Computed values

Compound	Symmetry	Theory	Result	expt.
Ca2RuRhGe2	P-4m2	r2SCAN	ε2^inter(3 eV) 9.9; ε2^inter(5 eV) 6.7	-
YMg2Sb2	P-3m1, #164	r2SCAN+rVV10	Bader partial charge averaged over Y sites 1.61 e; Bader partial charge averaged over Mg sites 1.56 e; Bader partial charge averaged over Sb sites -2.37 e	-
Ni3Sb2	Ibam	r2SCAN	lightness (L*) 80; CIELAB a* 0.00; CIE 1976 b* coordinate 3; C*ab 3	-
Fe2PoCl8	C2/m, #12	r2SCAN+U+rVV10	enthalpy of formation -0.92 eV per atom	-
Co15O28	P-1, #2	r2SCAN+U shifted to the HSE06 gap	long-wavelength index of refraction 2.79; clamped-ion dielectric permittivity ε(∞) 7.77; index of refraction n for 589 nm light 3.41; birefringence in the long-wavelength limit 0.704; Δn at 589 nm 1.289; lowest photon energy with direct absorption coefficient α_dir ≥ 1 μm⁻¹ 2.08 eV	-
Li4NiRuO6	C2	HSE06	calculated band gap Eg 2.43 eV	-
CaHAt2	P-1	r2SCAN+rVV10	effective hole mass along a direction 4° from the a axis 0.99 m_e; effective hole mass along a direction 5 degrees from the crystallographic b axis 1.2 m_e; effective hole mass along a direction tilted 2° from the normal to the a–b plane 3.7 m_e	-
Li5PtO5	C2/m, #12	r2SCAN	magnetic moment at the Pt site 0.36 μ_B	-
LaMg2AuGa	I4mm, #107	r2SCAN	distance between the nearest gold and gallium atoms 2.56 Å; distance between the nearest magnesium and gold atoms 2.74 Å; distance between the nearest lanthanum and gallium atoms 3.33 Å	-
NiAu8	I4/mmm, #139	r2SCAN	calculated band gap in the presence of spin-orbit coupling 0.00 eV	-
CaAg2O4	Pbcm	HSE06	calculated lowest direct bandgap 2.29 eV; calculated band gap in the presence of spin-orbit coupling 2.21 eV	-
LiPbInO4	Imma, #74	r2SCAN shifted to the HSE06 gap	refractive index along the a axis at 589 nm 2.03; index of refraction for b-polarized light (589 nm) 2.07; refractive index for 589 nm light polarised parallel to the c-axis 2.09	-
Ac2NiSnO6	P2_1/c, #14	r2SCAN+U	magnetization M 0.00 μB per atom	-
Cs	P6_3/mmc, #194	r2SCAN	theoretical density 1.77 g/cm³	Cs (Im-3m): density 1.9 g/cm³
Ag3SnSb	P21/m	r2SCAN	g(EF) 0.36 per eV per atom	-
AgCrHfS4	Imma, #74	r2SCAN	me* 0.60 m_e	-